Crystal & Symmetry & System & Theory & Remark & Result \\
\hline
CoKLiO$_{2}$ & No. 12 & - & PBE+U & - & theoretical gap between filled and empty bands at the mesh's k-points, which can be wider than the band gap (0 if under 0.1 eV) 1.98 eV \\
Cs2Zn3ZrF12 & R-3m & +3.6% biaxial strain in the (0001) plane & DFT-r2SCAN & - & energy relative to the unstrained cell 12.55 meV/atom; mean in-plane stress, positive in tension 3.389 GPa \\
Ti3Co3Ge2Si & P-62m & -3% biaxial strain in the (0001) plane & DFT-PBEsol & - & net magnetic moment 0.0 μB/atom \\
MnCrO4 & - & sheet, on the lattice of FeCrO4 & DFT-PBEsol & - & work function 7.0 eV \\
MgHgHF3 & Cmcm & - & SevenNet-0 (machine-learned potential) & - & lowest optical phonon at the zone centre (negative if imaginary) -30.26 cm⁻¹ \\
ordered Ba$_{0.5}$Sr$_{0.5}$TiO$_{3}$ & No. 123 & - & DFT-PBE & - & volume 13 Å³/atom \\
cubic hafnium oxide & No. 225 & - & DFT (LDA) & - & mean electron effective mass 0.79 m_e \\
B2AlN3 & Cm & - & revPBE & - & theoretical smallest direct gap 4.867 eV \\
ordered MoSe$_{0.25}$Te$_{1.75}$ & No. 6 & (001) in-plane biaxial strain of -1.5% & GLLB-SC & doubtful & hole mass (harmonic mean over directions) 0.785 m_e \\
Co$_{5}$Ir & No. 38 & - & DFT-PBEsol & - & density of states within about 0.2 eV of the Fermi level 1.103 states/eV per atom; spin polarisation near the Fermi level -24.10 %; largest spin moment on one atom 1.822 μB \\
BrClH$_{4}$MnO$_{2}$ & No. 8 & under uniaxial strain of +1.5% in the [010] direction & DFT-PBE & - & lattice constant a 8.283 Å; lattice constant b 8.953 Å; lattice constant c 3.852 Å; density 2.493 g/cm³; mean distance to the nearest neighbour 1.415 Å; shortest distance from O to its first shell of neighbours 0.991 Å \\
lutetium niobate (LuNbO$_{4}$) & No. 115 & under 12 GPa & PW91 & - & theoretical smallest direct gap 1.907 eV \\
InAl3O6 & R3 & +0.8% biaxial strain in the (0001) plane & DFT-PBEsol & - & strain normal to the (0001) plane -0.506 % \\
Fe3Co2Mn & P4/mmm & - & RPBE & doubtful: it includes the strain energy of another functional's geometry & formation energy 0.0 eV/atom \\
RhRu$_{3}$ & No. 187 & - & DFT-PBE & - & density of states within about 0.2 eV of the Fermi level 0.901 states/eV per atom; mean Fermi velocity 5.189 10⁵ m/s; shear modulus (Hill average) 166.7 GPa; Young's modulus (Hill average) 421.1 GPa; elastic constant C11 536.3 GPa; elastic constant C12 180.0 GPa \\
AuCu$_{2}$Sn & No. 216 & - & rVV10 & - & volume 17 Å³/atom \\